| formula | space group | case | functional | result |
|---|---|---|---|---|
| Ca7Ge2Bi2 | R-3m | temperature: 900, bands: hse06, carriers: holes, doping: 19 | AMSET without the carriers' screening of phonons (r²SCAN's bands fitted to HSE06's, with spin-orbit coupling) | p-type carrier mobility at 900 K computed with AMSET 1 cm²/Vs; AMSET hole mobility along the second-best axis at 900 K 1 cm²/Vs; ratio of POP to total scattering rate for holes in the pristine crystal at T = 900 K 87 %; inverse hole lifetime due to polar phonons in the impurity-free crystal at 900 K 386.1 per ps; AMSET carrier mobility at a p-type doping level of 10¹⁹ cm⁻³ and T = 900 K 1 cm²/Vs; electrical conductivity σ computed with AMSET for 10¹⁹ cm⁻³ hole doping at 900 K 2 S/cm |
| alpha-Zn₃P₂ | P4₂/nmc, tetragonal | temperature: 900, bands: hse06, carriers: holes, doping: 19 | AMSET without the carriers' screening of phonons (r²SCAN's bands fitted to HSE06's, with spin-orbit coupling) | p-type carrier mobility at 900 K computed with AMSET 11 cm²/Vs; AMSET hole mobility along the second-best axis at 900 K 11 cm²/Vs; ratio of POP to total scattering rate for holes in the pristine crystal at T = 900 K 95 %; inverse hole lifetime due to polar phonons in the impurity-free crystal at 900 K 318.5 per ps; AMSET carrier mobility at a p-type doping level of 10¹⁹ cm⁻³ and T = 900 K 11 cm²/Vs; electrical conductivity σ computed with AMSET for 10¹⁹ cm⁻³ hole doping at 900 K 17 S/cm |
| orthorhombic ScGeSbTe₄ | Pnma, orthorhombic | - | AMSET without the carriers' screening of phonons (r²SCAN's bands fitted to HSE06's, with spin-orbit coupling) | p-type carrier mobility at 900 K computed with AMSET 6 cm²/Vs; p-type PF_max (AMSET, 900 K) 5.5 μW/(cm K²); AMSET thermopower at 900 K for 10¹⁹ cm⁻³ hole doping 259 uV/K; figure of merit zT at 900 K and optimal hole doping, using an assumed value of κl 0.39; AMSET hole mobility along the second-best axis at 900 K 3 cm²/Vs; inverse hole lifetime due to polar phonons in the impurity-free crystal at 900 K 237.7 per ps |
| trigonal Sn₂Sb₂Se₅ | P3̄m1, trigonal | temperature: 900, bands: hse06, carriers: holes, doping: 19 | AMSET without the carriers' screening of phonons (r²SCAN's bands fitted to HSE06's, with spin-orbit coupling) | p-type carrier mobility at 900 K computed with AMSET 11 cm²/Vs; AMSET hole mobility along the second-best axis at 900 K 12 cm²/Vs; ratio of POP to total scattering rate for holes in the pristine crystal at T = 900 K 86 %; inverse hole lifetime due to polar phonons in the impurity-free crystal at 900 K 228.3 per ps; AMSET carrier mobility at a p-type doping level of 10¹⁹ cm⁻³ and T = 900 K 11 cm²/Vs; electrical conductivity σ computed with AMSET for 10¹⁹ cm⁻³ hole doping at 900 K 41 S/cm |
| tetragonal Ag₂MgGeTe₄ | I4̄2m, tetragonal | temperature: 900, bands: hse06, carriers: holes, doping: 19 | AMSET without the carriers' screening of phonons (r²SCAN's bands fitted to HSE06's, with spin-orbit coupling) | p-type carrier mobility at 900 K computed with AMSET 30 cm²/Vs; AMSET hole mobility along the second-best axis at 900 K 32 cm²/Vs; ratio of POP to total scattering rate for holes in the pristine crystal at T = 900 K 90 %; inverse hole lifetime due to polar phonons in the impurity-free crystal at 900 K 77.3 per ps; AMSET carrier mobility at a p-type doping level of 10¹⁹ cm⁻³ and T = 900 K 25 cm²/Vs; electrical conductivity σ computed with AMSET for 10¹⁹ cm⁻³ hole doping at 900 K 40 S/cm |
| tetragonal CuHgZnInTe₄ | I4̄, tetragonal | temperature: 900, bands: hse06, carriers: holes, doping: 19 | AMSET without the carriers' screening of phonons (r²SCAN's bands fitted to HSE06's, with spin-orbit coupling) | p-type carrier mobility at 900 K computed with AMSET 27 cm²/Vs; AMSET hole mobility along the second-best axis at 900 K 26 cm²/Vs; ratio of POP to total scattering rate for holes in the pristine crystal at T = 900 K 92 %; inverse hole lifetime due to polar phonons in the impurity-free crystal at 900 K 113.8 per ps; AMSET carrier mobility at a p-type doping level of 10¹⁹ cm⁻³ and T = 900 K 25 cm²/Vs; electrical conductivity σ computed with AMSET for 10¹⁹ cm⁻³ hole doping at 900 K 40 S/cm |
| orthorhombic PaCoGe | Pnma, orthorhombic | - | AMSET without the carriers' screening of phonons (r²SCAN's bands fitted to HSE06's, with spin-orbit coupling) | p-type carrier mobility at 900 K computed with AMSET 18 cm²/Vs; p-type PF_max (AMSET, 900 K) 50.0 μW/(cm K²); AMSET thermopower at 900 K for 10¹⁹ cm⁻³ hole doping 197 uV/K; figure of merit zT at 900 K and optimal hole doping, using an assumed value of κl 1.69; AMSET hole mobility along the second-best axis at 900 K 20 cm²/Vs; inverse hole lifetime due to polar phonons in the impurity-free crystal at 900 K 70.9 per ps |
| Y3InTe6 | Cmc21 | temperature: 900, bands: hse06, carriers: holes, doping: 19 | AMSET without the carriers' screening of phonons (r²SCAN's bands fitted to HSE06's, with spin-orbit coupling) | p-type carrier mobility at 900 K computed with AMSET 8 cm²/Vs; AMSET hole mobility along the second-best axis at 900 K 5 cm²/Vs; ratio of POP to total scattering rate for holes in the pristine crystal at T = 900 K 95 %; inverse hole lifetime due to polar phonons in the impurity-free crystal at 900 K 266.2 per ps; AMSET carrier mobility at a p-type doping level of 10¹⁹ cm⁻³ and T = 900 K 8 cm²/Vs; electrical conductivity σ computed with AMSET for 10¹⁹ cm⁻³ hole doping at 900 K 12 S/cm |
| half-Heusler HfIrSb | F-43m | temperature: 900, bands: hse06, carriers: holes, doping: 19 | AMSET without the carriers' screening of phonons (r²SCAN's bands fitted to HSE06's, with spin-orbit coupling) | p-type carrier mobility at 900 K computed with AMSET 30 cm²/Vs; AMSET hole mobility along the second-best axis at 900 K 30 cm²/Vs; ratio of POP to total scattering rate for holes in the pristine crystal at T = 900 K 94 %; inverse hole lifetime due to polar phonons in the impurity-free crystal at 900 K 87.1 per ps; AMSET carrier mobility at a p-type doping level of 10¹⁹ cm⁻³ and T = 900 K 27 cm²/Vs; electrical conductivity σ computed with AMSET for 10¹⁹ cm⁻³ hole doping at 900 K 43 S/cm |
| triclinic GaSe₃ | P1̄, triclinic | temperature: 900, bands: hse06, carriers: holes, doping: 19 | AMSET without the carriers' screening of phonons (r²SCAN's bands fitted to HSE06's, with spin-orbit coupling) | p-type carrier mobility at 900 K computed with AMSET 3 cm²/Vs; AMSET hole mobility along the second-best axis at 900 K 1 cm²/Vs; ratio of POP to total scattering rate for holes in the pristine crystal at T = 900 K 81 %; inverse hole lifetime due to polar phonons in the impurity-free crystal at 900 K 294.0 per ps; AMSET carrier mobility at a p-type doping level of 10¹⁹ cm⁻³ and T = 900 K 3 cm²/Vs; electrical conductivity σ computed with AMSET for 10¹⁹ cm⁻³ hole doping at 900 K 4 S/cm |
| tetragonal NbP₂S₈ | P4̄n2, tetragonal | - | AMSET without the carriers' screening of phonons (r²SCAN's bands fitted to HSE06's, with spin-orbit coupling) | p-type carrier mobility at 900 K computed with AMSET 0.0 cm²/Vs; p-type PF_max (AMSET, 900 K) 0.4 μW/(cm K²); AMSET thermopower at 900 K for 10¹⁹ cm⁻³ hole doping 508 uV/K; figure of merit zT at 900 K and optimal hole doping, using an assumed value of κl 0.03; AMSET hole mobility along the second-best axis at 900 K 0.0 cm²/Vs; inverse hole lifetime due to polar phonons in the impurity-free crystal at 900 K 529.2 per ps |
| orthorhombic La₃BiO₇ | Cmcm, orthorhombic | - | AMSET without the carriers' screening of phonons (r²SCAN's bands fitted to HSE06's, with spin-orbit coupling) | p-type carrier mobility at 900 K computed with AMSET 0.0 cm²/Vs; p-type PF_max (AMSET, 900 K) 1.2 μW/(cm K²); AMSET thermopower at 900 K for 10¹⁹ cm⁻³ hole doping 560 uV/K; figure of merit zT at 900 K and optimal hole doping, using an assumed value of κl 0.10; AMSET hole mobility along the second-best axis at 900 K 0.0 cm²/Vs; inverse hole lifetime due to polar phonons in the impurity-free crystal at 900 K 1304.6 per ps |
| cubic LiTiIrSi | F4̄3m, cubic | temperature: 900, bands: hse06, carriers: holes, doping: 19 | AMSET without the carriers' screening of phonons (r²SCAN's bands fitted to HSE06's, with spin-orbit coupling) | p-type carrier mobility at 900 K computed with AMSET 10 cm²/Vs; AMSET hole mobility along the second-best axis at 900 K 10 cm²/Vs; ratio of POP to total scattering rate for holes in the pristine crystal at T = 900 K 94 %; inverse hole lifetime due to polar phonons in the impurity-free crystal at 900 K 129.8 per ps; AMSET carrier mobility at a p-type doping level of 10¹⁹ cm⁻³ and T = 900 K 10 cm²/Vs; electrical conductivity σ computed with AMSET for 10¹⁹ cm⁻³ hole doping at 900 K 16 S/cm |